DFT results

The Ca-Cu pair (Ca_Hf–Cu_i) in baddeleyite-type hafnium oxide (charge -3, atom: Ca with 7 O at 2.27 to 2.38 Å and 1 Cu at 2.58 Å, part of the defect) was studied in r²SCAN ΔSCF (remark: such values missed their lab check, which had only other elements), where its Ca 2p XPS chemical shift vs. Ca on the Hf site (q = -2) equals -0.23 eV, its Ca 2p initial-state CLS vs. Ca_Hf (q = -2) equals 0.06 eV and its final-state component of the Ca 2p CLS (vs. Ca_Hf with q = -2) equals -0.29 eV. Within r²SCAN ΔSCF, the Ca-Nb pair (Ca_Zr–Nb_Zr) in m-zirconia (charge -1, atom: Ca with 7 O at 2.20 to 2.38 Å, part of the defect) (remark: such values missed their lab check, which had only other elements) is found to have a Ca 2p XPS chemical shift vs. Ca on the Zr site (q = -2) of 0.30 eV, a Ca 2p initial-state CLS vs. Ca_Zr (q = -2) of 0.29 eV and a final-state component of the Ca 2p CLS (vs. Ca_Zr with q = -2) of 0.01 eV.